Simulation summary

formula; symmetry; case; method; average DOS within approximately ±0.4 eV of the Fermi level [states/eV per atom]
N₃Ti₄; Cmmm; Sn_{Ti} defect (5-fold site), 1 out of 16; r²SCAN; 0.499
Al₃Ga₂N₄P; R3m; -; r2SCAN+D4+SOC; 0.065